Computed values

α-quartz SiO₂ [P3₂21]
functional: r2SCAN
softest optical mode frequency at q = 0 (negative if unstable): 129.8 cm⁻¹
lattice thermal conductivity (κ_xx + κ_yy + κ_zz)/3 at 300 K: 7.169 W m-1 K-1
lattice contribution to the thermal conductivity normal to the c axis at 300 K: 5.591 W m-1 K-1
κ_L along the c axis at 300 K: 10.32 W m-1 K-1
isotropic average of the lattice thermal conductivity tensor at 300 K in the absence of isotopic disorder: 7.186 W m-1 K-1
observed: thermal conductivity = 7.69 W/(m K) (quartz, average over directions), thermal conductivity = 6.5 W/(m K) (low quartz, single crystal, in the basal plane, 298 K), thermal conductivity = 0.104 W/(cm K) (quartz, single crystal, along c, 300 K, recommended values, high purity)

Cu₃Li [Pm3̄m], +3.6% [110]/[001] shear strain
functional: SevenNet-0 (machine-learned potential)
softest optical mode frequency at q = 0 (negative if unstable): 163.7 cm⁻¹

Ca2ScTaO6 [P4/mmm]
functional: PBEsol
softest optical mode frequency at q = 0 (negative if unstable): -222.7 cm⁻¹
mean high-frequency relative permittivity: 4.860
static refractive index n(0) averaged over directions: 2.205
linear birefringence (e-ray index minus o-ray index): 0.008

Cd₄SSe₂Te [P2/m]
functional: PBEsol
softest optical mode frequency at q = 0 (negative if unstable): -47.77 cm⁻¹

CuCoRuW [Pmmm]
functional: PBEsol
softest optical mode frequency at q = 0 (negative if unstable): 107.2 cm⁻¹

ErCsS₂ [R3̄m], under biaxial strain of +2.4% in the (0001) plane
functional: PET-OMat-S (machine-learned potential)
softest optical mode frequency at q = 0 (negative if unstable): 50.54 cm⁻¹

ordered Ba₀.₅Ca₀.₅O [P4/mmm]
functional: PBEsol
softest optical mode frequency at q = 0 (negative if unstable): -217.2 cm⁻¹

MoNb₂Hf [P4/mmm], +4.5% [001]/[100] shear strain
functional: PET-OMAD-S (machine-learned potential)
softest optical mode frequency at q = 0 (negative if unstable): 101.0 cm⁻¹

Ta4AlW5 [P4/mmm], -0.5% biaxial strain in the (001) plane
functional: PBEsol
softest optical mode frequency at q = 0 (negative if unstable): 47.72 cm⁻¹

MnTi₂B₆ [R3̄m]
functional: r2SCAN
softest optical mode frequency at q = 0 (negative if unstable): 212.7 cm⁻¹

Rh₂FeNb₃ [P4/mmm]
functional: HSE03
remark: doubtful
softest optical mode frequency at q = 0 (negative if unstable): 15.85 cm⁻¹

CuPtW [P4/nmm]
functional: PET-OMat-S (machine-learned potential)
softest optical mode frequency at q = 0 (negative if unstable): 43.83 cm⁻¹